Calculated properties

Q: What does r2SCAN meta-GGA give for an O atom (bonded to 1 In, 1 Ga and 1 Zn; 3.59 Å from the defect) at an O vacancy (charge +2; the missing O was bonded to 2 In and 1 Zn; nearest metals Zn at 2.4 Å, Zn at 2.8 Å, In at 2.9 Å, Ga at 3.9 Å and Zn at 4.0 Å) in InGaZnO4 in a low-density amorphous state at 4.75 g/cm³ (remark: not checked against measurements; a learned potential made the glass; includes a lasting rearrangement of the glass; without the cell's charged background, about 0.2 eV higher per unit of positive charge; with the core hole its sign may differ)?
A: The O 1s BE shift (initial state only) vs. mean O BE of the defect-free film is 0.73 eV and the change in the atom's initial-state O 1s binding energy on introducing the defect is 0.34 eV.